At the RPBE + Boltzmann transport with electron-phonon scattering level, hexagonal magnesium diboride (remark: the same calculation in r2SCAN missed its lab check on Hall coefficients for a constant mean free path) shows an ordinary Hall coefficient R0 at 295 K in a weak field parallel to a (negative for electron-like carriers) of -0.477 ×10⁻¹⁰ m³/C, a low-field ordinary Hall coefficient RH at 295 K for B ∥ c of 1.70 ×10⁻¹⁰ m³/C, an ordinary Hall effect (OHE) coefficient averaged over orientations at 295 K (weak field, negative for electrons) of 0.249 ×10⁻¹⁰ m³/C and a Hall mobility μH limited by electron-phonon scattering (T = 295 K, from orientationally averaged quantities) of 3.8 cm2/V·s.

At the LAK + Boltzmann transport with a constant mean free path level, PdBe5 [F-43m] (r2SCAN structure) (remark: the same calculation in r2SCAN missed its lab check) shows a weak-field ordinary Hall coefficient at 295 K of 5.72 ×10⁻¹⁰ m³/C.

At the r2SCAN + Boltzmann transport with a constant mean free path level, LaCu₂Si₂ [I4/mmm, tetragonal] (relaxed using the r2SCAN functional) (remark: this method missed its lab check) shows an ordinary Hall coefficient R0 at 295 K in a weak field parallel to a (negative for electron-like carriers) of 4.12 ×10⁻¹⁰ m³/C, a low-field ordinary Hall coefficient RH at 295 K for B ∥ c of 1.90 ×10⁻¹⁰ m³/C and an ordinary Hall effect (OHE) coefficient averaged over orientations at 295 K (weak field, negative for electrons) of 3.38 ×10⁻¹⁰ m³/C.

According to PBEsol + Boltzmann transport with a constant mean free path, rock-salt lanthanum monoselenide [Fm3̄m, cubic] (relaxed using the r2SCAN functional) (remark: the same calculation in r2SCAN missed its lab check; without dispersion, so weakly bound layers or chains may lie too far apart) has a weak-field ordinary Hall coefficient at 295 K of -2.94 ×10⁻¹⁰ m³/C.

According to r2SCAN + SOC + Boltzmann transport with a constant relaxation time, CaAu2Ge2 [I4/mmm] (r2SCAN structure) (remark: the same calculation in r2SCAN missed its lab check on Hall coefficients for a constant mean free path) has an ordinary Hall coefficient R0 at 295 K in a weak field parallel to a (negative for electron-like carriers) of 1.54 ×10⁻¹⁰ m³/C, a low-field ordinary Hall coefficient RH at 295 K for B ∥ c of -0.638 ×10⁻¹⁰ m³/C and an ordinary Hall effect (OHE) coefficient averaged over orientations at 295 K (weak field, negative for electrons) of 0.814 ×10⁻¹⁰ m³/C.

At the r2SCAN + Boltzmann transport with a constant relaxation time level, MgAuGa [P-62m] (r2SCAN structure) (remark: this method missed its lab check on Hall coefficients for a constant mean free path; the mean Hall coefficient's sign depends on the scattering that is assumed) shows an ordinary Hall coefficient R0 at 295 K in a weak field parallel to a (negative for electron-like carriers) of 0.823 ×10⁻¹⁰ m³/C, a low-field ordinary Hall coefficient RH at 295 K for B ∥ c of 3.31 ×10⁻¹⁰ m³/C and an ordinary Hall effect (OHE) coefficient averaged over orientations at 295 K (weak field, negative for electrons) of 1.65 ×10⁻¹⁰ m³/C.

At the r2SCAN + SOC + Boltzmann transport with a constant mean free path level, L12 LiAu₃ (relaxed using the r2SCAN functional) (remark: the same calculation in r2SCAN missed its lab check; the mean Hall coefficient's sign depends on the scattering that is assumed) shows a weak-field ordinary Hall coefficient at 295 K of -0.040 ×10⁻¹⁰ m³/C.

According to r2SCAN + Boltzmann transport with a constant mean free path, YRu2Si2 [I4/mmm] (r2SCAN structure) (remark: this method missed its lab check) has an ordinary Hall coefficient R0 at 295 K in a weak field parallel to a (negative for electron-like carriers) of 2.03 ×10⁻¹⁰ m³/C, a low-field ordinary Hall coefficient RH at 295 K for B ∥ c of 1.09 ×10⁻¹⁰ m³/C and an ordinary Hall effect (OHE) coefficient averaged over orientations at 295 K (weak field, negative for electrons) of 1.72 ×10⁻¹⁰ m³/C.